First-principles data

KLiLa5MoTc4O18 [P1], transition: Curie by HSE06 fit to orders => T_C^MFA (HSE06 total-energy mapping) 1024 K, Weiss temperature θ from exchange constants fitted to HSE06 spin-configuration energies -902 K, magnon bandwidth from HSE06 energy mapping 216 meV, spin-wave stiffness constant from a fit to HSE06 energies of magnetic configurations 1483 meV Å²
ScS2 [P2/c] by r2SCAN+rVV10 => density 2.77 g cm⁻³, formation energy ΔE_cp relative to the most competing phases 28 meV atom⁻¹, cohesion energy 5.27 eV/atom